Li4I3Br (Pm-3m)
functional: DFT (LDA)
energy of formation: -1.6 eV per atom

Cd2TeSe (Cm)
functional: DFT (LDA)
energy of formation: -0.4 eV per atom

cubic PtWGe2 (Fm-3m, No. 225)
functional: PET-MAD-S 1.6 (machine-learned potential)
energy of formation: 0.2 eV per atom

tetragonal NbTaTiC3 (I4mm, No. 107)
functional: DFT (PBE)
energy of formation: -0.8 eV per atom

WVC2 (P-6m2)
functional: SevenNet-0 (machine-learned potential)
energy of formation: -0.3 eV per atom

LaAuGe (P63mc)
functional: DFT (r2SCAN)
energy of formation: -1.0 eV per atom

Ti2AgAl (P3m1)
functional: DFT (r2SCAN)
energy of formation: -0.1 eV per atom

tetragonal Al3N2As (I-4m2, No. 119)
functional: DFT (PBEsol)
energy of formation: -0.8 eV per atom

D019 SnTi3 (P63/mmc, No. 194)
functional: BLYP
remark: doubtful: it includes the strain energy of another functional's geometry
energy of formation: -0.1 eV per atom

trigonal MgPb2S3 (P-3m1, No. 164)
functional: DFT (PBEsol)
energy of formation: -0.8 eV per atom

trigonal AlGaInP3 (P3m1, No. 156)
functional: PET-OMAD-S (machine-learned potential)
energy of formation: -0.4 eV per atom

AlNb2C MAX phase (P63/mmc, No. 194)
functional: DFT (r2SCAN)
energy of formation: -0.6 eV per atom

tetragonal LuLiO2 (I41/amd, No. 141)
functional: r2SCAN+rVV10
remark: doubtful: it includes the strain energy of another functional's geometry
energy of formation: -3.3 eV per atom

trigonal NbTaC (P3m1, No. 156)
functional: BLYP+SOC
energy of formation: -0.6 eV per atom

tetragonal LiKTe (P4/nmm, No. 129)
functional: DFT (PBEsol)
energy of formation: -1.1 eV per atom

rhombohedral SnP3 (R-3m, No. 166)
functional: PET-OMAD-S (machine-learned potential)
energy of formation: -0.1 eV per atom

cubic SnPt2Hf (Fm-3m, No. 225)
functional: DFT (r2SCAN)
energy of formation: -0.8 eV per atom

hexagonal MoTiN2 (P63/mmc, No. 194)
functional: PET-OMat-S (machine-learned potential)
energy of formation: -1.0 eV per atom

hexagonal MoTa2N3 (P-62m, No. 189)
functional: MACE-MPA-0 (machine-learned potential)
energy of formation: -0.8 eV per atom

tetragonal HfTiCO (P4/mmm, No. 123)
functional: DFT (PBE)
energy of formation: -1.7 eV per atom

tetragonal CdHf2 (I4/mmm, No. 139)
functional: DFT (PBE)
remark: doubtful: it includes the strain energy of another functional's geometry
energy of formation: -0.1 eV per atom

trigonal SnAgAuPd2 (P3m1, No. 156)
functional: DFT (r2SCAN)
energy of formation: -0.2 eV per atom

MoGeC2 (R3m)
functional: r2SCAN+SOC
energy of formation: 0.5 eV per atom

ZnTe
functional: optB86b-vdW
energy of formation: -0.4 eV per atom
experiment: formation enthalpy -28.5 kcal/mol (298 K)

trigonal MoNbTaP3 (P3m1, No. 156)
functional: DFT (PBEsol)
energy of formation: -0.9 eV per atom

trigonal WAlCAs (P3m1, No. 156)
functional: DFT (PBEsol)
energy of formation: 0.3 eV per atom

delafossite GaCuO2 (R-3m, No. 166)
functional: DFT (r2SCAN)
energy of formation: -1.5 eV per atom

cubic KCs3Br4 (Pm-3m, No. 221)
functional: DFT (PBE)
energy of formation: -1.9 eV per atom

A15 GaNb3 (Pm-3n, No. 223)
functional: DFT (PBE)
remark: doubtful: it includes the strain energy of another functional's geometry
energy of formation: -0.2 eV per atom

trigonal RuTaCN (P3m1, No. 156)
functional: BLYP
remark: doubtful: this method may have relaxed the cell to another structure than the given one
energy of formation: -0.2 eV per atom

orthorhombic AlGa2ScN4 (Cmmm, No. 65)
functional: DFT (LDA)
energy of formation: -1.1 eV per atom

InAuPdGe (P3m1)
functional: DFT (PBEsol)
energy of formation: -0.3 eV per atom